According to r2SCAN meta-GGA, tetragonal CaCs2H2F2 [No. 139] has an average partial charge on cesium by Bader partitioning of 0.82 e, an average partial charge on calcium by Bader partitioning of 1.61 e, an average partial charge on hydrogen by Bader partitioning of -0.76 e and an average partial charge on fluorine by Bader partitioning of -0.86 e.
According to r2SCAN meta-GGA, monoclinic Sn2IrCoLa6 [No. 12] has a density of states at the Fermi level of 0.62 per eV per atom.